{"compound": "TaMo4Ni", "space_group": "P3m1", "method": "PBEsol", "computed electronic band gap [eV]": 0.0}
{"compound": "OsTlBr6", "space_group": "R-3m", "method": "HSE06", "computed electronic band gap [eV]": 1.3}
{"compound": "manganese diselenide", "space_group": "P-3m1", "method": "vdW-DF-cx", "computed electronic band gap [eV]": 0.0}
{"compound": "MgCd2Hg2S5", "space_group": "R3m", "method": "r²SCAN", "computed electronic band gap [eV]": 0.8}
{"compound": "LiRhSe2", "space_group": "P-3m1", "system": "under 4 GPa", "method": "WC", "computed electronic band gap [eV]": 0.3}
{"compound": "Mg2ZnHgSSe3", "space_group": "Pm", "system": "at 4 GPa", "method": "HSE06", "computed electronic band gap [eV]": 2.0}
{"compound": "WCr2PtN", "space_group": "P4/mmm", "method": "HSE06", "computed electronic band gap [eV]": 0.0}
{"compound": "In5AuAlN7", "space_group": "R3m", "method": "r²SCAN", "computed electronic band gap [eV]": 0.0}
{"compound": "NaBrI6", "space_group": "R-3m", "method": "PBEsol", "computed electronic band gap [eV]": 0.8}
{"compound": "NiPt6In", "space_group": "P4/mmm", "system": "+2% biaxial strain in the (100) plane", "method": "r²SCAN", "computed electronic band gap [eV]": 0.0}
{"compound": "HfAl2F8", "space_group": "C2/m", "system": "lattice fixed to that of HfGa2F8", "method": "evGW0@r2SCAN", "computed electronic band gap [eV]": 6.6}
{"compound": "HgZnSeTe", "space_group": "Pmn21", "system": "+1% uniaxial strain along [100], other dimensions held", "method": "HSE06", "computed electronic band gap [eV]": 0.5}
{"compound": "Ga3Al2P4Sb", "space_group": "R3m", "system": "-2.25% biaxial strain in the (11-20) plane", "method": "TASK", "computed electronic band gap [eV]": 0.3}
{"compound": "HfW4Se5Te5", "space_group": "P3m1", "method": "HSE06", "computed electronic band gap [eV]": 0.0}
{"compound": "MgB2GeO6", "space_group": "R-3", "method": "HSE06", "computed electronic band gap [eV]": 6.7}
{"compound": "B11 TiCu", "system": "+2.25% [001]/[100] shear strain", "method": "r²SCAN", "computed electronic band gap [eV]": 0.0}
{"compound": "MnPtGe", "space_group": "P6_3/mmc", "method": "HISS", "computed electronic band gap [eV]": 0.0}
{"compound": "ordered SiS0.5Se1.5", "space_group": "Cm", "method": "HLE17", "computed electronic band gap [eV]": 2.7}
{"compound": "RbSrCl3", "space_group": "R-3", "method": "mBEEF", "computed electronic band gap [eV]": 6.0}
{"compound": "brookite titanium dioxide", "method": "optPBE-vdW", "computed electronic band gap [eV]": 2.3, "experiment": "band gap = 3.3 eV (brookite, approximate value)"}
{"compound": "MnFeCo6", "space_group": "I4/mmm", "method": "BEEF-vdW", "computed electronic band gap [eV]": 0.0}
{"compound": "PbZn2SnSe4", "space_group": "Pmmm", "system": "lattice fixed to that of PbZn2SnS4", "method": "LDA", "computed electronic band gap [eV]": 0.0}
{"compound": "FeC6Ge2N6", "space_group": "P-3", "system": "under 2 GPa", "method": "DD-RSH-CAM", "remark": "doubtful: the cells may differ in a second way, such as a distortion that only some of them made, so their differences needn't come from the stated change", "computed electronic band gap [eV]": 5.9}
{"compound": "MgPb2ZnTe4", "space_group": "P3m1", "system": "lattice fixed to that of MgHg2ZnTe4", "method": "PBEsol", "computed electronic band gap [eV]": 0.0}
{"compound": "InGa3As3Sb", "space_group": "P3m1", "system": "lattice fixed to that of InGa3P3Sb", "method": "HSE06", "computed electronic band gap [eV]": 0.5}
{"compound": "MnSnS4", "space_group": "P2/m", "system": "ferromagnetic (001) planes stacked antiferromagnetically", "method": "GW (G₀W₀@HSE06)", "computed electronic band gap [eV]": 1.1}
{"compound": "Cd4Pd2GaAl", "space_group": "P-6m2", "system": "+2.4% (0001) biaxial strain, out-of-plane dimension fixed", "method": "r²SCAN", "computed electronic band gap [eV]": 0.0}
{"compound": "Sb4S3Se2Te", "space_group": "P3m1", "system": "+0.75% axial strain in the [1-100] direction", "method": "r²SCAN", "computed electronic band gap [eV]": 0.5}
{"compound": "NpAsS", "space_group": "P4/nmm", "system": "biaxially strained by +0.5% in the (001) plane", "method": "r2SCAN+SOC", "computed electronic band gap [eV]": 0.0}
{"compound": "CaK2Se2", "space_group": "P-3m1", "method": "RS-DDH", "computed electronic band gap [eV]": 3.5}
{"compound": "ZrO2", "system": "sheet", "method": "PBEsol", "computed electronic band gap [eV]": 4.5}
{"compound": "NbNi5Pd3", "space_group": "Imm2", "method": "PBEsol", "computed electronic band gap [eV]": 0.0}